Simulation summary

YLiSSe (R3m) | PBEsol on HSE06 bands with spin–orbit coupling | directionally averaged electron mobility at 300 K: 51.49 cm2/V·s | mobility of electrons within the basal plane at T = 300 K: 54.04 cm2/V·s | electron mobility along the c axis at 300 K: 46.40 cm2/V·s
BeBaPH (P3m1) | PBEsol on HSE06 bands with spin–orbit coupling | directionally averaged electron mobility at 300 K: 38.57 cm2/V·s | mobility of electrons within the basal plane at T = 300 K: 41.85 cm2/V·s | electron mobility along the c axis at 300 K: 32.03 cm2/V·s | μp at 300 K (isotropic average): 39.34 cm2/V·s | basal-plane hole mobility at 300 K: 47.14 cm2/V·s | c-axis hole mobility at 300 K: 23.73 cm2/V·s
Mg2Na2AsSb (P4mm) | PBEsol on HSE06 bands with spin–orbit coupling | directionally averaged electron mobility at 300 K: 244.0 cm2/V·s | mobility of electrons within the basal plane at T = 300 K: 257.6 cm2/V·s | electron mobility along the c axis at 300 K: 216.9 cm2/V·s | μp at 300 K (isotropic average): 52.80 cm2/V·s | basal-plane hole mobility at 300 K: 68.89 cm2/V·s | c-axis hole mobility at 300 K: 20.61 cm2/V·s
HfOSe (P4/nmm) | PBEsol on HSE06 bands with spin–orbit coupling | directionally averaged electron mobility at 300 K: 174.8 cm2/V·s | mobility of electrons within the basal plane at T = 300 K: 206.4 cm2/V·s | electron mobility along the c axis at 300 K: 111.4 cm2/V·s | μp at 300 K (isotropic average): 142.6 cm2/V·s | basal-plane hole mobility at 300 K: 173.8 cm2/V·s | c-axis hole mobility at 300 K: 80.13 cm2/V·s
Al2GaInN4 (I-42m), -2.4% biaxial strain in the (001) plane | PBEsol on HSE06 bands with spin–orbit coupling | directionally averaged electron mobility at 300 K: 815.2 cm2/V·s | μn (∥ strain plane, avg., 300 K): 831.9 cm2/V·s | cross-plane electron mobility (normal to the strained plane, 300 K): 781.8 cm2/V·s | μp at 300 K (isotropic average): 51.17 cm2/V·s | hole mobility at 300 K averaged over directions in the strained plane: 53.83 cm2/V·s | hole mobility perpendicular to the strained plane at 300 K: 45.84 cm2/V·s
zinc-blende cadmium(II) telluride, +1.5% shear strain between [110] and [001] | PBEsol on HSE06 bands with spin–orbit coupling | directionally averaged electron mobility at 300 K: 1212 cm2/V·s | μp at 300 K (isotropic average): 101.1 cm2/V·s; vs expt.: CdTe (F-43m): hole mobility = 100 cm²/(V s) (300 K, undoped); unstrained CdTe (zincblende, F-43m): electron mobility = 1000 cm²/(V s) (300 K)
InAuS2 (R-3m) | PBEsol on HSE06 bands with spin–orbit coupling | directionally averaged electron mobility at 300 K: 291.1 cm2/V·s | mobility of electrons within the basal plane at T = 300 K: 213.3 cm2/V·s | electron mobility along the c axis at 300 K: 446.8 cm2/V·s | μp at 300 K (isotropic average): 30.09 cm2/V·s | basal-plane hole mobility at 300 K: 21.50 cm2/V·s | c-axis hole mobility at 300 K: 47.27 cm2/V·s
AlInN2 (P3m1), +0.75% uniaxial strain along [0001] | PBEsol on HSE06 bands with spin–orbit coupling | directionally averaged electron mobility at 300 K: 869.9 cm2/V·s | electron mobility parallel to the applied stress at 300 K: 842.8 cm2/V·s | average electron mobility perpendicular to the stress at 300 K: 883.4 cm2/V·s | μp at 300 K (isotropic average): 33.33 cm2/V·s | hole mobility along the stress direction at 300 K: 0.485 cm2/V·s | mean transverse hole mobility μh (⊥ loading axis, T = 300 K): 49.74 cm2/V·s